breakup of surface-bound SiH2OC(CH3)(CHC(CH3)(O)) into surface-bound acac and SiH2 fragments on the PtSi(011) slab terminated by silicon (bulk cell edges b < a < c), acac: acetylacetonate by rev-vdW-DF2 (remark: a much lower path may exist) => O-Si separation at the saddle point for the dissociating bond 2.18 angstrom, transition-state imaginary-mode wavenumber with immobile slab atoms, sign dropped 192 cm^-1, net atomic Bader charges summed over the adsorbate in the transition state -0.61 e, change in forward activation energy on including zero-point energy -0.08 eV
reaction SiOH* → OH* + Si* on Si-terminated hexagonal MoSi2(10-11) by rev-vdW-DF2 => O-Si separation at the saddle point for the dissociating bond 2.01 angstrom, transition-state imaginary-mode wavenumber with immobile slab atoms, sign dropped 89 cm^-1, net atomic Bader charges summed over the adsorbate in the transition state -0.49 e, change in forward activation energy on including zero-point energy -0.01 eV
dissociation of adsorbed SiCl3OH into adsorbed SiCl3 and OH on the Si-terminated Mo5Si3(110) surface by rev-vdW-DF2 (remark: the saddle is mainly another motion than the bond's breaking) => O-Si separation at the saddle point for the dissociating bond 1.73 angstrom, transition-state imaginary-mode wavenumber with immobile slab atoms, sign dropped 81 cm^-1, net atomic Bader charges summed over the adsorbate in the transition state -0.26 e, change in forward activation energy on including zero-point energy 0.00 eV
splitting of surface-bound SiH2OC(CH3)(CHC(CH3)(O)) into surface-bound acac and SiH2 fragments on the RhSi(011) slab terminated by silicon (structure type MnP, cell edges b < a < c), acac: acetylacetonate by rev-vdW-DF2 => O-Si separation at the saddle point for the dissociating bond 2.08 angstrom, transition-state imaginary-mode wavenumber with immobile slab atoms, sign dropped 136 cm^-1, net atomic Bader charges summed over the adsorbate in the transition state -0.56 e, change in forward activation energy on including zero-point energy -0.07 eV
splitting of SiH2OC(CH3)(CHC(CH3)(O))* on Mo(111) into co-product adsorbates acetylacetonate (acac*) and SiH2*, acac: acetylacetonate by rev-vdW-DF2 (remark: the barrier may be too low, as DFT didn't follow the whole path) => O-Si separation at the saddle point for the dissociating bond 2.88 angstrom, transition-state imaginary-mode wavenumber with immobile slab atoms, sign dropped 26 cm^-1, net atomic Bader charges summed over the adsorbate in the transition state -1.82 e, change in forward activation energy on including zero-point energy -0.03 eV
scission of chemisorbed SiCl3OH into adsorbed SiCl3 and adsorbed OH on CsCl-type RuSi(110) with Ru/Si termination by rev-vdW-DF2 (remark: DFT didn't follow the whole path) => O-Si separation at the saddle point for the dissociating bond 1.66 angstrom, transition-state imaginary-mode wavenumber with immobile slab atoms, sign dropped 131 cm^-1, net atomic Bader charges summed over the adsorbate in the transition state -0.18 e, change in forward activation energy on including zero-point energy -0.02 eV
acetylacetonate release SiClOC(CH3)(CHC(CH3)(O))* → acac* + SiCl* on mixed Ni/Si-terminated NiSi(111), acac: acetylacetonate by rev-vdW-DF2 (remark: the barrier may be too low, as DFT didn't follow the whole path) => O-Si separation at the saddle point for the dissociating bond 2.52 angstrom, transition-state imaginary-mode wavenumber with immobile slab atoms, sign dropped 40 cm^-1, net atomic Bader charges summed over the adsorbate in the transition state -1.93 e, change in forward activation energy on including zero-point energy -0.02 eV
surface reaction Si(CH3)2(OC(CH3)(CHC(CH3)(O)))(ads) → acac(ads) + Si(CH3)2(ads) on Ru(0001), acac: acetylacetonate by rev-vdW-DF2 => O-Si separation at the saddle point for the dissociating bond 2.08 angstrom, transition-state imaginary-mode wavenumber with immobile slab atoms, sign dropped 56 cm^-1, net atomic Bader charges summed over the adsorbate in the transition state -0.60 e, change in forward activation energy on including zero-point energy -0.03 eV